## gaseous CFCl, name: chlorofluoromethylene
ωB97M-V//ωB97X-D3(BJ) results
vertical ionization energy: 10.95 eV
ionization energy (adiabatic): 10.12 eV
electron affinity (adiabatic): 0.99 eV

## gaseous TiF(NH2), name: amidofluorotitanium
CCSD(T)//ωB97X-D3(BJ) results
remark: not checked against measurements
vertical ionization energy: 7.20 eV
ionization energy (adiabatic): 7.04 eV

## gaseous Ga(OAc), name: (acetato)gallium
ωB97M-V//ωB97X-D3(BJ) results
remark: not checked against measurements
vertical ionization energy: 9.26 eV
ionization energy (adiabatic): 8.98 eV

## gaseous NbI4, name: niobium tetraiodide
B2GP-PLYP-D3(BJ)//ωB97X-D3(BJ) results
remark: not checked against measurements
vertical ionization energy: 6.66 eV
ionization energy (adiabatic): 6.75 eV
electron affinity (adiabatic): 2.72 eV

## gaseous C2F3I, name: trifluoroiodoethylene
PBE0-D3(BJ)//ωB97X-D3(BJ) results
vertical ionization energy: 9.34 eV
ionization energy (adiabatic): 9.05 eV

## gaseous NbF5, name: niobium pentafluoride
B2GP-PLYP-D3(BJ)//ωB97X-D3(BJ) results
remark: not checked against measurements
vertical ionization energy: 15.28 eV
ionization energy (adiabatic): 13.23 eV
vertical first electron affinity: 1.11 eV
electron affinity (adiabatic): 1.85 eV
anion vertical electron detachment energy (VEDE): 2.49 eV

## gaseous RhF(OH), name: fluoro(hydroxo)rhodium
B2GP-PLYP-D3(BJ)//ωB97X-D3(BJ) results
remark: not checked against measurements; spin-contaminated
vertical ionization energy: 10.54 eV

## gaseous TeCl3, name: tellurium trichloride
PBE0-D3(BJ)//ωB97X-D3(BJ) results
remark: not checked against measurements
vertical ionization energy: 9.26 eV
ionization energy (adiabatic): 7.85 eV
vertical first electron affinity: 2.90 eV
anion vertical electron detachment energy (VEDE): 3.80 eV

## gaseous SF2Br, name: bromodifluorosulfur
r2SCAN-D4//ωB97X-D3(BJ) results
remark: not checked against measurements
vertical ionization energy: 10.25 eV
vertical first electron affinity: 2.24 eV
electron affinity (adiabatic): 3.32 eV
anion vertical electron detachment energy (VEDE): 3.57 eV

## gaseous AlF3(thf), name: trifluoro(tetrahydrofuran)aluminium
PBE0-D3(BJ)//ωB97X-D3(BJ) results
remark: not checked against measurements
vertical ionization energy: 11.54 eV
adiabatic ionization potential (cation consists of loosely bound fragments): 10.39 eV
adiabatic electron affinity including structural rearrangement of the anion: 1.19 eV
vertical detachment energy (VDE) of the structurally rearranged anion: 4.20 eV

## gaseous Mo(iPrCp)2H, name: hydridobis(isopropylcyclopentadienyl)molybdenum
PBE0-D3(BJ)//ωB97X-D3(BJ) results
remark: not checked against measurements
vertical ionization energy: 5.85 eV
vertical first electron affinity: 0.48 eV
electron affinity (adiabatic): 0.67 eV
anion vertical electron detachment energy (VEDE): 0.74 eV

## gaseous AlCl2(OtBu), name: (tert-butoxo)dichloroaluminium
ωB97M-V//ωB97X-D3(BJ) results
remark: not checked against measurements
vertical ionization energy: 10.52 eV
ionization energy (adiabatic): 9.64 eV
electron affinity (adiabatic): 0.79 eV
anion vertical electron detachment energy (VEDE): 2.18 eV